1. amorphous-phase HfSiO4, reaction Hf-O + NH3 → Hf-NH2 + H-O of one molecule with one Hf-O bond, at one 1.97 Å bond picked for a low transition state and for a low product, with the attacked Hf bonded to 6 O, and the leaving O to 2 Hf at an angle of 107° to the bond: transition-state theory on r²SCAN+rVV10 (remark: not checked against measurements; a learned potential made the glass; other bonds change too; may be several orders of magnitude too high; the search is unsure in glasses with a metal; the attacked bond doesn't fully break; no tunnelling or back reaction) reaction rate per bond at 25 °C in equilibrium with a gas reservoir at 1 bar (log10 of the value in s⁻¹) -15.3
2. reaction Rh(CH2CHCH2)(CO)2(g) + 17/4 O2(g) → Rh(s) + 3 CO2(g) + 2 CO(g) + 5/2 H2O(g): ωB97M-V with measured sublimation enthalpies (remark: this method missed its lab check) ΔH_298K for the reaction -18.72 eV
3. shorted BaTiO3-based FeCAP (P4mm phase, (001) orientation) with Pt(001) electrodes, 25 cation planes thick, ending in TiO2, fcc Pt strained to fit the film, abrupt single-domain model, planes counted from the interface that the polarization points away from: r²SCAN+rVV10 (remark: not checked against measurements) average cation charge from Bader analysis in cation layer 7 2.29 e, average cation charge from Bader analysis in cation layer 8 1.56 e, average cation charge from Bader analysis in cation layer 9 2.29 e, average cation charge from Bader analysis in cation layer 10 1.56 e, average cation charge from Bader analysis in cation layer 11 2.29 e, average cation charge from Bader analysis in cation layer 12 1.56 e
4. Ti(CH3)Cl3* + AlH2* -> Ti(CH3)Cl2* + AlH2Cl* on γ-TiAl(110) with Al termination: rev-vdW-DF2 (remark: this method puts whole depositions too far uphill; a bond is so stretched that an adsorbate may be little more than its pieces) reaction energy with each species adsorbed separately 0.00 eV
5. Si2N2O [Cmc21, orthorhombic], H-B pair (H_{i}–B_{Si}), in its lowest form at each charge: HSEsol (remark: not checked against measurements) relaxation volume in charge state 0 -3.1 Å³, biaxial strain coefficient of the formation energy, (001) plane, tensile strain positive, charge state q = 0 -30 meV/%, strain derivative of the defect formation energy under uniaxial tension along [100], charge state 0 -67 meV/%
6. B-doped, O-deficient anatase TiO2 (2 B_Ti + 1 V_O in 8 f.u.), lowest arrangement found, stress-free, space group P1, the ideal anatase cell's axes a ≤ b: PBEsol (remark: not checked against measurements; the anatase cell is probably only metastable; includes local shifts around the defects) average Ti polar off-centering along a 0.070 Å, mean polar off-centring of titanium along the b axis 0.037 Å, polar displacement parallel to c averaged over titanium sites 0.111 Å
7. gaseous CH2FBr, name: bromofluoromethane: PBE0-D3(BJ)//ωB97X-D3(BJ) IE_v 10.81 eV, IP_ad 10.66 eV
8. H-covered W(110) at a coverage of 3.5 H atoms/nm², starting from the clean surface, 0.85 nm² cell: r²SCAN+rVV10 number of broken back bonds per cell 0.0
9. a free-standing (011) film of 4 cation layers cut from monoclinic (P21/c) HfO2, bare: r²SCAN+rVV10 (remark: not checked against measurements) average bond distance in metal layer 1 counting inward from the surface (mean of top and bottom) 2.060 Å, average bond distance in metal layer 2 counting inward from the surface (mean of top and bottom) 2.113 Å
10. Cu2O(100) with 5.6 bridging OH/nm² (model of native copper oxide), reaction O-H* + HfCp2Cl2 → O-Hf(C5H5)2Cl* + HCl (HfCp2Cl2 = dichlorobis(cyclopentadienyl)hafnium), 1.43 nm² cell, gas at 10 Pa: transition-state theory on r²SCAN+rVV10 (remark: this method missed its lab check on sticking probabilities) k_B T² d ln k/dT for the reaction from the adsorbed state at 250 °C 0.50 eV, lg(A/s⁻¹) for the forward reaction of the adsorbed reactant, T = 250 °C 12.8, log10 of the rate constant from the adsorbed state in s⁻¹ at 250 °C 8.0, log10(k_−1/s⁻¹) for the reverse step at 250 °C 11.0, log10 of the reaction probability per impingement at T = 250 °C -0.1
11. amorphous-phase InGaZnO4, one H2 molecule, at one cell's lowest site, centred 2.01 Å from the nearest atom of the undisturbed glass, closest contact H to Zn 2.00 Å: r²SCAN+rVV10 (remark: not checked against measurements; a learned potential made the glass; for the intact gas, which may also react with the glass) solution energy (relative to the free gas, negative if bound) 0.01 eV, E_sol(with ZPE) − E_sol(without ZPE) 0.13 eV
12. clean (111) surface of copper, RuO4 adsorbed on a full inhibitor layer of butylamine (bound by BuNH2 → C4H10N* + ½ H2; 6.1 per nm²), less one molecule per cell,, 1.48 nm² cell, gas at 10 Pa: transition-state theory on optB88-vdW//r²SCAN+rVV10 (remark: not checked against measurements; with estimated vibrations) base-10 logarithm of the equilibrium fractional coverage of the intact adsorbate at 250 °C, without reactions 0.0
13. gas-phase reaction P(NiPr2)3 → P(NHiPr)(NiPr2)2 + propene: transition-state theory on r²SCAN-D4//PBE0-D3(BJ) (remark: not checked against measurements) common logarithm of the unimolecular rate coefficient in the high-pressure limit (s⁻¹), 200 °C -15.2, common logarithm of the unimolecular rate coefficient in the high-pressure limit (s⁻¹), 300 °C -10.1, common logarithm of the unimolecular rate coefficient in the high-pressure limit (s⁻¹), 400 °C -6.6
14. diamond cubic Si, Mn interstitial, in its lowest form at each charge: DD-r²SCAN (0/1+) thermodynamic transition level above the valence band edge 0.79 eV, pressure coefficient of ε(+1/0) − E_V -23 meV/GPa, pressure coefficient of the (+1/0) transition level relative to the conduction band, as depth below the CBM 6 meV/GPa [expt.: Si (Fd-3m): defect level above the valence band 0.75 eV (for Mn, donor (0/+), interstitial)]
15. BC adsorbate on the Al/Rh-terminated RhAl(110) facet: r²SCAN+rVV10//rev-vdW-DF2 (remark: the same calculation in rev-vdW-DF2 missed its lab check) formation energy relative to BH3(g), CH4(g) and H2(g) 1.63 eV
16. homogeneous gas-phase protolytic reaction between ZrCl4 and H2O2 producing Zr(OOH)Cl3 and HCl: PW6B95-D3(BJ)//ωB97X-D3(BJ) (remark: the same calculation in ωB97M-V missed its lab check on transition metals' reaction enthalpies) ΔH_rxn at 298 K 2.8 kJ/mol
17. wurtzite GaN with 8.33% Sc on the cation sublattice, stress-free, one quasi-random Ga44Sc4N48 cell: r2SCAN (remark: not checked against measurements) kt² 2.4 %
18. gaseous BiH2, name: bismuth dihydride: B2GP-PLYP-D3(BJ)//ωB97X-D3(BJ) (remark: not checked against measurements) IE_v 8.14 eV, EA (vertical) 1.18 eV, electron affinity (adiabatic) 1.21 eV, vertical detachment energy of the anion 1.20 eV
19. Si-O acid hydrolysis of SiF3-OSi(NH2)3 (SiON cluster model) by H3O⁺(aq), 3 further explicit waters, etchant at 1 mol/L, associative path: ωB97M-V/SMD//B3LYP-D4 (remark: this method missed its lab check) electronic complexation energy (reactant complex minus separated reactants) -75.7 kJ/mol, E_el(INT1, adduct) − E_el(separated reactants) -97.4 kJ/mol, electronic energy of the hydrogen-transfer transition state (TS2) referenced to the infinitely separated reactants -83.0 kJ/mol, electronic energy of the second intermediate (adduct) relative to the isolated reactants -112.7 kJ/mol, ΔE_el of the H-transfer transition state TS3 vs. separated reactants -72.3 kJ/mol, electronic energy of the adduct (third intermediate) referenced to the infinitely separated reactants -74.6 kJ/mol
20. aqueous-phase Zr(OH)3-OZr(OH)3, before any attack on the bond shown by the dash: B3LYP-D4/C-PCM zirconium–oxygen separation along the bond to the leaving group 1.965 Å
21. gas-phase dissociative electron attachment e⁻ + InMe2(OiPr) → InMe(OiPr) + CH3⁻: CCSD(T)//ωB97X-D3(BJ) (remark: not checked against measurements) reaction threshold energy from thermochemistry at 0 K 2.61 eV
22. Pd-doped Cu(111)/bcc Ta(110) coincidence interface, most stable site, one solute atom per 0.78 nm², matched at 14:10 surface cells, rotated by 10.2°, Ta strained by 3.1% and -2.7%: r2SCAN (remark: an idealized interface, with no sites tried inside the Ta) nearest Cu neighbor distance of the Pd solute 2.53 Å, nearest Ta neighbor distance of the Pd solute 2.61 Å, Q_Bader(Pd solute) -0.70 e, Voronoi polyhedral volume of the Pd solute atom 13.8 Å³
23. amorphous-phase Al2SiO5, reaction Si-O + HF → Si-F + H-O of one molecule with one Si-O bond, at one 1.7 Å bond picked as typical, with the attacked Si bonded to 4 O, and the leaving O to 2 Si and 1 Al at angles of 92° and 139° to the bond: transition-state theory on r²SCAN+rVV10 (remark: not checked against measurements; a learned potential made the glass; other bonds change too; may be several orders of magnitude too high; the search is unsure in glasses with a metal; includes a lasting rearrangement of the glass; no tunnelling or back reaction) reaction rate per bond at 25 °C in equilibrium with a gas reservoir at 1 bar (log10 of the value in s⁻¹) -11.4
24. N on O's site in amorphous In-Ga-Zn oxide (In:Ga:Zn = 3:1:1), at an O site originally bonded to In at 2.10 Å, In at 2.18 Å, In at 2.23 Å, In at 2.40 Å: HISS (remark: a learned potential made the glass; not checked against measurements, and a related check on crystals missed; a single hole may be bound too weakly; one site in one model) donor ionization energy (0/1+) 1.78 eV, (1-/0) thermodynamic transition level below the conduction band edge 1.40 eV, (0/1+) thermodynamic transition level above the valence band edge 1.45 eV, acceptor ionization energy (1-/0) 1.82 eV